Calculated properties

PBE0-D3(BJ)//ωB97X-D3(BJ) gives the gas-phase DI process e⁻ + SnF2(OH)2 → 2e⁻ + SnF2(OH)⁺ + OH (remark: not checked against measurements) a thermochemical threshold energy at 0 K of 12.93 eV.

ωB97M-V//ωB97X-D3(BJ) predicts that the CHF2⁺ + O + 2e⁻ channel in electron ionization of gaseous CHF2O (parent molecule: difluoromethoxy radical) (remark: not checked against measurements) has a thermochemical threshold energy at 0 K of 12.92 eV.

PBE0-D3(BJ)//ωB97X-D3(BJ) predicts that the gas-phase EI fragmentation pathway WClBr2 + e⁻ → WBr2 + Cl⁺ + 2e⁻ (remark: not checked against measurements) has a thermochemical threshold energy at 0 K of 17.39 eV.

ωB97M-V//ωB97X-D3(BJ) predicts that the gas-phase dissociative electron attachment e⁻ + Ir(iPr-amd)(CO)2 → Ir(CO)2 + iPr-amd⁻ (iPr-amd: N,N'-diisopropylacetamidinato) (remark: not checked against measurements) has a thermochemical threshold energy at 0 K of 2.46 eV.

ωB97M-V//ωB97X-D3(BJ) gives LuCl2⁻ formation by electron attachment to gas-phase LuCl3 with loss of a neutral chlorine atom (remark: not checked against measurements) a thermochemical threshold energy at 0 K of 3.39 eV.

CCSD(T)//ωB97X-D3(BJ) predicts that the reaction SnH2(OH2)(g) + e⁻ → SnH2(g) + H2O⁺(g) + 2e⁻ (remark: not checked against measurements) has a thermochemical threshold energy at 0 K of 12.99 eV.

B2GP-PLYP-D3(BJ)//ωB97X-D3(BJ) predicts that the gas-phase electron-impact dissociative ionization As(NH2) + e⁻ → As⁺ + NH2 + 2e⁻ (remark: not checked against measurements; a ground state's spin is unsure; an atom's spin-orbit lowering may be too small) has a thermochemical threshold energy at 0 K of 12.26 eV.

B2GP-PLYP-D3(BJ)//ωB97X-D3(BJ) predicts that the gas-phase dissociative ionization e⁻ + HfCp(OMe)2 → HfCp(OMe)⁺ + OCH3 + 2 e⁻ (remark: not checked against measurements) has a thermochemical threshold energy at 0 K of 10.95 eV.

PBE0-D3(BJ)//ωB97X-D3(BJ) gives the gas-phase dissociative electron attachment e⁻ + Ti(NMe2)2 → Ti(NMe2) + NMe2⁻ (remark: not checked against measurements; a ground state's spin is unsure) a thermochemical threshold energy at 0 K of 3.03 eV.

CCSD(T)//ωB97X-D3(BJ) predicts that the gas-phase dissociative electron attachment e⁻ + nPrCHO → CH3CH2CH2CO⁻ + H (parent molecule: butanal) (remark: not checked against measurements) has a thermochemical threshold energy at 0 K of 3.32 eV.

r2SCAN-D4//ωB97X-D3(BJ) gives the CBr2I⁺ + Br + 2e⁻ channel in electron ionization of gaseous CBr3I a thermochemical threshold energy at 0 K of 9.71 eV.

CCSD(T)//ωB97X-D3(BJ) predicts that the reaction TiF(NH2)(g) + e⁻ → TiF⁺(g) + NH2⁻(g) + e⁻ (remark: not checked against measurements) has a thermochemical threshold energy at 0 K of 10.40 eV.